First-principles data

| Crystal | Case | Method | Remark | Result |
|---|---|---|---|---|
| hydroxylated α-cristobalite SiO2(101) with 4.9 single silanols per nm² | reaction O-GeMe3* + O3 → O-GeMe2(OOOMe)* (oxidant's insertion; following O-H* + GeMe4 → O-GeMe3* + CH4; the grafted Ge is bonded to one O of the surface), 1.63 nm² cell | r2SCAN+rVV10 | not checked against measurements; one determinant describes ozone poorly | activation barrier (from the adsorbed state) 0.85 eV; transition-state energy (relative to the separated reactants) 0.57 eV; reverse barrier 3.10 eV; overall barrier (largest rise from any state to a later one) 0.85 eV |
| Ta72C18N10 (amorphous) | melt-quenched | PBEsol | a learned potential made the glass | density 15.3 g/cm³ |